{"compound": "NiBaS₃", "space_group": "P6₃/mmc", "method": "DFT-PBEsol", "density of states within about 0.2 eV of the Fermi level [states/eV per atom]": 0.353}
{"compound": "Ta2Si", "space_group": "I4/mcm", "system": "-1.6% uniaxial strain along [100]", "method": "HISS", "density of states within about 0.2 eV of the Fermi level [states/eV per atom]": 0.341, "energy relative to the unstrained cell [meV/atom]": 3.593, "uniaxial stress, positive in tension [GPa]": -4.386}
{"compound": "Pb₂Ag₂La", "space_group": "I4/mmm", "method": "DFT-PBEsol", "density of states within about 0.2 eV of the Fermi level [states/eV per atom]": 0.283}
{"compound": "Pb₂La₄O", "space_group": "I4/mmm", "system": "keeping the La₄Sn₂O lattice", "method": "DFT-r2SCAN", "remark": "doubtful: the average over energy may be far from the value at the Fermi level itself, and can even change the other way", "density of states within about 0.2 eV of the Fermi level [states/eV per atom]": 1.181}
{"compound": "Al₂ZnNi₅", "space_group": "Cmmm", "method": "AM05", "density of states within about 0.2 eV of the Fermi level [states/eV per atom]": 0.303}
{"compound": "Sc4SSe5", "space_group": "C2/m", "method": "EV93", "density of states within about 0.2 eV of the Fermi level [states/eV per atom]": 0.064}
{"compound": "TaMnSr₂O₆", "space_group": "Fm3̄m", "method": "WC", "density of states within about 0.2 eV of the Fermi level [states/eV per atom]": 0.196, "spin polarisation near the Fermi level [%]": 77.97, "largest spin moment on one atom [μB]": 3.217}
{"compound": "Pt₃ZrSr₂Sb₄", "space_group": "P4̄m2", "method": "DFT-r2SCAN", "density of states within about 0.2 eV of the Fermi level [states/eV per atom]": 0.425}
{"compound": "AuPd₃Ta₄", "space_group": "Pm", "system": "(100)-plane biaxial strain: +1%", "method": "BEEF-vdW", "density of states within about 0.2 eV of the Fermi level [states/eV per atom]": 0.678}
{"compound": "Tl₃Ru₂Ti₃", "space_group": "P6̄2m", "method": "optPBE-vdW", "density of states within about 0.2 eV of the Fermi level [states/eV per atom]": 0.797}
{"compound": "Pd2Ge", "space_group": "P63/mmc", "method": "AM05", "density of states within about 0.2 eV of the Fermi level [states/eV per atom]": 0.503}
{"compound": "InH3", "space_group": "R-3c", "system": "at 10 GPa", "method": "WC", "density of states within about 0.2 eV of the Fermi level [states/eV per atom]": 0.053}